First-principles data

VB on 4H-SiC(000-1) | r²SCAN | interface energy per unit area: 3.14 J m⁻²
orthorhombic MoP2(010) on an orthorhombic LaAsTe(001) substrate | r2SCAN+rVV10 (remark: this method failed a lab check: work of separation) | W_sep: 0.87 J m⁻²
P63/mmc WSe2(0001) on Pnma GeSe(100) | r2SCAN+rVV10 | W_sep: 0.38 J m⁻² | minimum distance across the interface d_min: 3.43 Å | interface dipole potential: -0.05 eV
R-3m CuInO2(11-20) on R-3m SrCN2(01-12) | r2SCAN+rVV10 with HSE06 band edges | barrier height for holes going from CuInO2 to SrCN2: 0.90 eV | barrier height for electrons going from SrCN2 to CuInO2: -1.82 eV
TiIr on Si(001) | r2SCAN with HSE06 band edges (remark: this method failed its lab check) | n-SBH: 0.41 eV | p-SBH: 0.71 eV
Pt3Sn(111)/NiGe(011) (MnP type) interface | r2SCAN+rVV10 (remark: this method failed its lab check) | W_sep: 2.44 J m⁻² | adhesion energy W_ad (capped at twice the metal's surface energy): 2.44 J m⁻² | θ_c: 65 deg
tetragonal TeO2(101)/cubic ZnTe(110) | r2SCAN+rVV10 with HSE06 band edges | barrier height for holes going from TeO2 to ZnTe: -2.42 eV | barrier height for electrons going from ZnTe to TeO2: -0.33 eV
a-Si0.8In0.2O1.16N0.5/GaN insulator-semiconductor interface | r²SCAN (remark: a learned potential made the glass) | ρ (insulator): 3.152 g/cm³ | insulator ε_∞: 2.865